silicon (100)-(2×1) surface in which every dimer carries one NH2 group and one hydrogen atom (NH2 always on the same side of the row), reaction Ru(tmm)(CO)3 → Ru(tmm)(CO)2* + CO (Ru(tmm)(CO)3 = tricarbonyl(trimethylenemethane)ruthenium), slab cell with a surface area of 1.18 nm²; HSE06-D3(BJ)//r2SCAN+rVV10 (remark: r2SCAN+rVV10 missed its lab check on barriers); reaction barrier from the adsorbed state: 1.78 eV; ΔE_TS (vs. separated reactants): 1.20 eV
bare Cu(100), reaction Ru(EtCp)2 → C14H17Ru* + H* (by C-H scission; Ru(EtCp)2 = bis(ethylcyclopentadienyl)ruthenium) at a full inhibitor layer of (dimethylamino)trimethylsilane (bound by SiMe3(NMe2) → SiC5H14N* + ½ H2; 2.0 per nm²), less one molecule per cell,, 1.01 nm² cell; rev-vdW-DF2//r2SCAN+rVV10 (remark: not checked against measurements; crowded by its periodic images); reaction barrier from the adsorbed state: 1.25 eV
methylated amorphous SiO2 with 2.8 Si-CH3/nm² and 1.4 OH/nm² (model of SiOCH), reaction O-H* + Si(NCO)4 → O-Si(NCO)3* + HNCO, slab cell with a surface area of 1.45 nm²; rev-vdW-DF2//r2SCAN+rVV10 (remark: r2SCAN+rVV10 missed its lab check on barriers; one patch of a glass that a learned potential made; the slab may have a lower form); reaction barrier from the adsorbed state: 1.30 eV; ΔE_TS (vs. separated reactants): 0.60 eV
a-Si2N2O with NH2, OH and NH surface densities of 1.7, 3.4 and 3.4 nm⁻², reaction Mo(PhEt)2 → Mo(PhEt)* + PhEt (Mo(PhEt)2 = bis(ethylbenzene)molybdenum), slab cell with a surface area of 1.18 nm²; r2SCAN+rVV10 (remark: this method missed its lab check on barriers; a lower path may exist; a spin crossing wasn't calculated; a structure isn't fully relaxed; crowded by its periodic images; its edge-sharing tetrahedra may be unusually reactive; one patch of a glass that a learned potential made; the products lie above the transition state; the saddle may be that of another motion; the slab has a lower form); reaction barrier from the adsorbed state: 2.95 eV; ΔE_TS (vs. separated reactants): 1.99 eV
bare Ta(110) surface, reaction MoF6 → MoF4* + F* + F* (in which further bonds part too), slab cell with a surface area of 1.23 nm²; optB88-vdW//r2SCAN+rVV10 (remark: r2SCAN+rVV10 missed its lab check on barriers; a higher saddle may lie on the way; a lower path may exist; from a constrained structure, not a true saddle; its electronic state is in doubt; other bonds change too; the adsorbed molecule has a nearly broken bond; the path was followed in a higher electronic state); reaction barrier from the adsorbed state: 0.01 eV
amorphous HfO2 surface with an OH density of 6.7 nm⁻², reaction [C2H5O]* + Hf(NEtMe)4 → NEtMe* + [C2H5O]Hf(NEtMe)3 (Hf(NEtMe)4 = tetrakis(ethylmethylamido)hafnium) at a full inhibitor layer of ethanol (bound by EtOH + OH* → C2H5O* + H2O; 5.9 per nm²), less one molecule per cell,, slab cell with a surface area of 1.19 nm²; r2SCAN+rVV10 (remark: not checked against measurements; crowded by its periodic images; from a constrained structure, not a true saddle; one patch of a glass that a learned potential made); reaction barrier from the adsorbed state: 2.02 eV
TiN(111), with a full layer of O in the places of the next N, and H on one O in three, carrying the product of O-H* + Ru(acac)2(CO)2 → O-Ru(acac)(CO)2* + Hacac, reaction Ru(acac)(CO)2* + H2 → RuH(CO)2* + Hacac, slab cell with a surface area of 1.62 nm²; RPBE//r2SCAN+rVV10 (remark: not checked against measurements; the precursor's own reaction is doubtful); reaction barrier from the adsorbed state: 1.33 eV; ΔE_TS (vs. separated reactants): 1.40 eV; energy change of reaction from isolated reactants to adsorbed products: 0.79 eV; ΔE_rxn (separated reactants → separated products): -0.35 eV; desorption energy E_des of the gas-phase product: -1.14 eV
amorphous TiO2 with 4.1 OH per nm², carrying the product of O-H* + Ru(chd)(CO)3 → O-Ru(CO)3(chd·H)*, reaction Ru(CO)3(chd·H)* + H2 → RuH(CO)3* + chd·H2, 1.46 nm² cell; ωB97M-V//r2SCAN+rVV10 (remark: not checked against measurements; one patch of a glass that a learned potential made); reaction barrier from the adsorbed state: 1.03 eV; ΔE_TS (vs. separated reactants): 0.89 eV; energy change of reaction from isolated reactants to adsorbed products: 0.03 eV; ΔE_rxn (separated reactants → separated products): 0.98 eV; net reaction energy with reactants and products at infinite separation and the surface annealed: 0.17 eV; desorption energy E_des of the gas-phase product: 0.95 eV
bare Pt(111) surface, reaction Ru(acac)2(CO)2 → Ru(acac)2(CO)* + CO* (Ru(acac)2(CO)2 = bis(acetylacetonato)dicarbonylruthenium), slab cell with a surface area of 1.67 nm²; r2SCAN+rVV10 (remark: this method missed its lab check on barriers; the adsorbed molecule has a nearly broken bond); reaction barrier from the adsorbed state: 0.83 eV
(0001) face of AlN with NH2 on three quarters of the surface aluminum atoms and NH3 on the remainder, after MoO2Br2 converts one N-H* site to N-MoO2Br* with loss of HBr, reaction MoO2Br* + H2 → MoHOBr(OH)*, slab cell with a surface area of 1.00 nm²; HSE06-D3(BJ)//r2SCAN+rVV10 (remark: not checked against measurements; the adsorbed and transition states count from slightly different forms of the surface; the polar slab has an unscreened field; the precursor's own reaction is doubtful; the reference surface relaxed to a lower form); reaction barrier from the adsorbed state: 1.52 eV
clean (010) surface of orthorhombic NiSi (Pnma, b < a and b < c), reaction [C6H5N]H* + Ru(EtCp)2 → [C6H5N]Ru(EtCp)* + EtCpH (Ru(EtCp)2 = bis(ethylcyclopentadienyl)ruthenium) at a full inhibitor layer of aniline (bound by aniline → C6H6N* + H*; 2.7 per nm²), less one molecule per cell,, slab cell with a surface area of 1.13 nm²; r2SCAN+rVV10 (remark: not checked against measurements; crowded by its periodic images; from a constrained structure, not a true saddle; the slab has a lower form); reaction barrier from the adsorbed state: 4.12 eV
bare W(110) surface, reaction C6H6N* + NH3 → aniline + NH2* at a full inhibitor layer of aniline (bound by aniline → C6H6N* + ½ H2; 2.7 per nm²), slab cell with a surface area of 1.48 nm²; rev-vdW-DF2//r2SCAN+rVV10 (remark: r2SCAN+rVV10 missed its lab check on layers' densities and losses; includes a rearrangement of the surface); reaction barrier from the adsorbed state: 0.68 eV
bare Co(0001) surface, reaction CoCp(CO)2 → C7H4CoO2* + H* (by C-H scission; CoCp(CO)2 = dicarbonyl(cyclopentadienyl)cobalt), slab cell with a surface area of 0.84 nm²; r2SCAN+rVV10 (remark: this method missed its lab check on barriers); reaction barrier from the adsorbed state: 0.96 eV; ΔE_TS (vs. separated reactants): -1.76 eV
clean NiAl (110) facet, reaction Hf(NEtMe)4 → C12H31HfN4* + H* (by C-H scission; Hf(NEtMe)4 = tetrakis(ethylmethylamido)hafnium), slab cell with a surface area of 0.92 nm²; optB88-vdW//r2SCAN+rVV10 (remark: r2SCAN+rVV10 missed its lab check on barriers; crowded by its periodic images); reaction barrier from the adsorbed state: 0.92 eV; ΔE_TS (vs. separated reactants): -1.35 eV
bare amorphous Al2O3, reaction RuCp2 → Ru(C5H5)* + C5H5* (RuCp2 = bis(cyclopentadienyl)ruthenium), 1.11 nm² cell; rev-vdW-DF2//r2SCAN+rVV10 (remark: r2SCAN+rVV10 missed its lab check on barriers; a lower path may exist; includes a rearrangement of the surface; one patch of a glass that a learned potential made); reaction barrier from the adsorbed state: 2.64 eV
pristine Ge(100) with tilted dimers in a p(2×2) arrangement, reaction PH2(tBu) → PH2* + tBu* (PH2(tBu) = (tert-butyl)phosphine), slab cell with a surface area of 1.28 nm²; optB88-vdW//r2SCAN+rVV10 (remark: r2SCAN+rVV10 missed its lab check on barriers; a higher saddle may lie on the way; a lower path may exist; a structure isn't fully relaxed; an approximate top, which may be no true saddle); reaction barrier from the adsorbed state: 1.86 eV; ΔE_TS (vs. separated reactants): 0.51 eV
hydrogen-passivated Si0.5Ge0.5(100)-(2×1) surface with a single H on every dimer atom, reaction GeCl4 → GeCl3* + Cl* (opening one of the surface's Si-Ge bonds), slab cell with a surface area of 1.22 nm²; rev-vdW-DF2//r2SCAN+rVV10 (remark: r2SCAN+rVV10 missed its lab check on barriers; a lower path may exist; one random arrangement of the alloy; other bonds change too); reaction barrier from the adsorbed state: 1.24 eV; ΔE_TS (vs. separated reactants): 0.92 eV
Cu2O(100) with 5.6 bridging OH per nm² (a model of copper's native oxide), carrying the product of O-H* + Mo(NMe2)4 → O-Mo(NMe2)3* + HNMe2, reaction Mo(NMe2)3* + H2 → MoH(NMe2)2* + HNMe2, slab cell with a surface area of 1.43 nm²; r2SCAN+rVV10 (remark: not checked against measurements; its electronic state is in doubt); reaction barrier from the adsorbed state: 0.96 eV; ΔE_TS (vs. separated reactants): 0.91 eV
bare Ru(0001) surface, reaction C4H11OSi* → CH2* + C3H9OSi* at a full inhibitor layer of methoxytrimethylsilane (bound by SiMe3(OMe) → SiC4H11O* + ½ H2; 2.5 per nm²), slab cell with a surface area of 1.57 nm²; optB88-vdW//r2SCAN+rVV10 (remark: r2SCAN+rVV10 missed its lab check on layers' densities and losses; an unconfirmed saddle; some of the layer's molecules broke further as it was packed); energy barrier to reaction: 0.23 eV
wurtzite-structure (B4) CoO(0001) with 5.7 bridging OH per nm², standing in for the native oxide of cobalt, reaction C4H12NOSi* + H2 → C4H13NOSi + H* at a full inhibitor layer of bis(dimethylamino)dimethylsilane (bound by SiMe2(NMe2)2 + H* → SiC4H12N* + C2H7N; 2.8 per nm²), slab cell with a surface area of 1.40 nm²; rev-vdW-DF2//r2SCAN+rVV10 (remark: r2SCAN+rVV10 missed its lab check on layers' densities and losses; this method nearly closes the oxide's gap); reaction barrier from the adsorbed state: 0.60 eV; ΔE_TS (vs. separated reactants): 0.54 eV; energy change of reaction from isolated reactants to adsorbed products: 0.44 eV; ΔE_rxn (separated reactants → separated products): 0.94 eV; desorption energy E_des of the gas-phase product: 0.50 eV
amorphous Si3N4 with 4.3 NH2 and 4.3 NH per nm², carrying the product of N-H* + Ru(acac)3 → N-Ru(acac)2* + Hacac, reaction Ru(acac)2* + H2 → RuH(acac)* + Hacac, slab cell with a surface area of 2.33 nm²; rev-vdW-DF2//r2SCAN+rVV10 (remark: not checked against measurements; a higher saddle may lie on the way; an approximate top, which may be no true saddle; its edge-sharing tetrahedra may be unusually reactive; one patch of a glass that a learned potential made; the slab has a lower form); reaction barrier from the adsorbed state: 1.22 eV; ΔE_TS (vs. separated reactants): 1.13 eV
clean (001) surface of C54-TiSi2, reaction C4H9S* + H2O → BuSH + OH* at a full inhibitor layer of butanethiol (bound by BuSH → C4H9S* + H*; 5.1 per nm²), slab cell with a surface area of 1.57 nm²; rev-vdW-DF2//r2SCAN+rVV10 (remark: r2SCAN+rVV10 missed its lab check on layers' densities and losses; a higher saddle may lie on the way; the slab has a lower form); reaction barrier from the adsorbed state: 0.40 eV; ΔE_TS (vs. separated reactants): 0.23 eV
bare Rh(111), reaction Ru(EtCp)2 → Ru(EtCp)* + EtCp* (Ru(EtCp)2 = bis(ethylcyclopentadienyl)ruthenium) at a full inhibitor layer of (dimethylamino)trimethylsilane (bound by SiMe3(NMe2) → SiC5H14N* + ½ H2; 2.0 per nm²), less one molecule per cell,, 0.99 nm² cell; r2SCAN+rVV10 (remark: not checked against measurements; crowded by its periodic images; from a constrained structure, not a true saddle; r2SCAN+rVV10's magnetism here may be an artefact); reaction barrier from the adsorbed state: 1.32 eV
bare TaN(100), cubic phase, distorted, reaction C2H3O2* → C2H3O* + O* at a full inhibitor layer of acetic acid (bound by AcOH → C2H3O2* + ½ H2; 5.2 per nm²), slab cell with a surface area of 1.54 nm²; optB88-vdW//r2SCAN+rVV10 (remark: r2SCAN+rVV10 missed its lab check on layers' densities and losses; a structure isn't fully relaxed; the ideal slab's distortion is peculiar to this cell); energy barrier to reaction: 2.02 eV